PBE predicts that bismuth monotelluride (space group P-3m1) (sheared by +4.5% between the [0001] and [1-100] axes) has a calculated band gap of 0.00 eV.

rSCAN gives ordered AlP0.875As0.125 (space group Cm) (in the Ga8P7As lattice) a calculated smallest direct gap of 0.894 eV.

rSCAN predicts that GaCuAsBr (space group I212121) (remark: doubtful: it includes the strain energy of another functional's geometry) has an energy of formation of -0.31 eV/atom.

LDA predicts that Ba2YNbO6 (space group Fm-3m) (-2% biaxial strain in the (111) plane) has a mean electron mass of 0.61 m_e.